Within PBEsol on r2SCAN+rVV10 geometries, anatase-type TiO$_2$ containing 1 oxygen vacancy and 2 Ti-site Ga for every 24 formula units (lowest arrangement found, stress-free, space group Pm, the ideal anatase cell's axes a ≤ b) (remark: not checked against measurements) is found to have a mean Born effective charge of Ti along a of 6.34 e, a mean Born effective charge of Ti along b of 6.22 e, a mean Born effective charge of Ti along c of 5.61 e, a mean Born effective charge of Ga along a of 4.32 e, a mean Born effective charge of Ga along b of 2.84 e and a mean Born effective charge of Ga along c of 3.74 e.
Within PBEsol on r2SCAN+rVV10 geometries, a (100) TiO$_2$/SnO$_2$ SL (anatase) (2 and 1 cation planes in turn, stress-free, space group Imma, the ideal anatase cell's axes) (remark: not checked against measurements) is found to have a mean Born effective charge of Ti along a of 5.85 e, a mean Born effective charge of Ti along b of 6.08 e, a mean Born effective charge of Ti along c of 5.53 e, a mean Born effective charge of Sn along a of 4.91 e, a mean Born effective charge of Sn along b of 4.15 e and a mean Born effective charge of Sn along c of 4.33 e.
perovskite CaTiO$_3$ with 4 K for Ca and 4 Ta for Ti per 8 formula units (one quasi-random cell, stress-free, space group P1, pseudocubic axes a ≤ b ≤ c) was studied in PBEsol on r2SCAN+rVV10 geometries (remark: not checked against measurements), where its mean Born effective charge of Ti along a equals 6.92 e, its mean Born effective charge of Ti along b equals 6.67 e, its mean Born effective charge of Ti along c equals 6.60 e, its mean Born effective charge of Ta along a equals 8.21 e, its mean Born effective charge of Ta along b equals 8.15 e and its mean Born effective charge of Ta along c equals 7.90 e.
perovskite CaTiO$_3$:Sr,Hf (4 Sr_Ca + 4 Hf_Ti per 8 f.u.) (one quasi-random cell, stress-free, space group P1, pseudocubic axes a ≤ b ≤ c) was studied in PBEsol on r2SCAN+rVV10 geometries (remark: not checked against measurements), where its mean Born effective charge of Ti along a equals 6.29 e, its mean Born effective charge of Ti along b equals 5.94 e, its mean Born effective charge of Ti along c equals 5.52 e, its mean Born effective charge of Hf along a equals 5.93 e, its mean Born effective charge of Hf along b equals 5.95 e and its mean Born effective charge of Hf along c equals 5.83 e.